1. rhombohedral Rb$_6$PuO$_6$ (R-3): r²SCAN volume per atom 21.5 Å³/atom
2. monoclinic Na$_3$Sr$_2$OsO$_6$ (C2/m): r²SCAN nearest-neighbour Os–O distance 2.00 Å, nearest-neighbour Na–O distance 2.31 Å, nearest-neighbour Sr–O distance 2.46 Å
3. tetragonal Cr$_3$Pd$_{12}$Zn (P4/mmm): r²SCAN elastic stiffness C11 211 GPa, elastic stiffness C12 147 GPa, elastic stiffness C13 151 GPa, elastic stiffness C33 208 GPa, elastic stiffness C44 84.1 GPa, elastic stiffness C66 79.7 GPa
4. monoclinic Pu$_2$HCl$_3$ (C2/m): r2SCAN+U magnitude of the Pu spin magnetic moment with spin-orbit coupling 4.66 μ_B
5. tetragonal Cd$_2$GeS$_4$ (I-42m): r2SCAN with spin–orbit coupling hole-band spin splitting 0.00 meV, valence-band spin-splitting constant 0.08 eV Å, CB spin splitting 0.00 meV
6. tetragonal Rb$_4$RhSbCl$_{12}$ (P4/mmm): HSE06 calculated band gap in the presence of spin-orbit coupling 1.15 eV
7. orthorhombic MgCuZn$_4$ (Pmma): r²SCAN E$_f$ -0.07 eV atom⁻¹
8. triclinic C$_{12}$H$_{19}$N$_3$O$_2$ (P-1): r2SCAN+rVV10 nearest-neighbour H–N distance 1.03 Å, nearest-neighbour C–H distance 1.09 Å, nearest-neighbour C–O distance 1.22 Å, nearest-neighbour C–N distance 1.28 Å
9. orthorhombic Ho$_2$Co$_2$Al (Immm): r²SCAN bulk modulus B 88 GPa
10. monoclinic Sr$_3$Pt$_2$In$_3$ (C2/m): r²SCAN (remark: metallic, and in good metals electrons carry most of the heat) ratio of bulk modulus to shear modulus 2.08, longitudinal elastic wave velocity (v$_l$) 3.12 km/s, sound velocity v$_T$ (shear mode) 1.69 km/s, mean acoustic wave velocity 1.88 km/s, characteristic Debye temperature Θ 183 K, minimum lattice thermal conductivity κ$_{min}$ 0.39 W/m-K
11. tetragonal WMnPt$_4$ (P4/mmm): r²SCAN plasma frequency ω$_p$ 5.11 eV, Fermi velocity v$_F$ (rms) 5.37 ×10⁵ m/s, figure of merit ρ$_{0λ}$ 11.1 ×10⁻¹⁶ Ω m², minimum plasma frequency 2.94 eV, max. plasma freq. 5.90 eV, ρ$_{0λ}$ along the best axis 8.64 ×10⁻¹⁶ Ω m²
12. triclinic C$_{13}$H$_8$BrI$_2$NO (P-1): r2SCAN+rVV10 mean Bader effective charge Q$_B$ of C 0.09 e, mean Bader effective charge Q$_B$ of H 0.14 e, mean Bader effective charge Q$_B$ of O -1.22 e, mean Bader effective charge Q$_B$ of N -1.34 e, mean Bader effective charge Q$_B$ of I 0.13 e, mean Bader effective charge Q$_B$ of Br -0.10 e
13. rhombohedral BaPdZnAl (R3m): r²SCAN reflectance dip wavelength 410 nm, R at the reflectance dip 21 %
14. monoclinic Fe$_2$C$_2$N$_3$H$_3$F$_5$ (C2/c): r²SCAN H 1s orbital occupancy per atom 0.5, DOS-weighted average of E − E$_F$ over occupied H 1s states -9.05 eV, F 2p orbital occupancy per atom 5.7, DOS-weighted average of E − E$_F$ over occupied F 2p states -6.04 eV
15. Cs2CeAg2S4 (C2/m): r2SCAN+rVV10 DOS-weighted average of E − E$_{VBM}$ over occupied Ce 4f states -1.10 eV, S 3p orbital occupancy per atom 4.8, DOS-weighted average of E − E$_{VBM}$ over occupied S 3p states -2.23 eV
16. monoclinic Ta$_8$VGa$_2$ (C2/m): r²SCAN ε″ (interband, 0.5 eV) 92, ε″ (interband, 0.75 eV) 63, ε″ (interband, 1 eV) 48, ε″ (interband, 1.25 eV) 38, ε″ (interband, 1.5 eV) 32, ε″ (interband, 2 eV) 25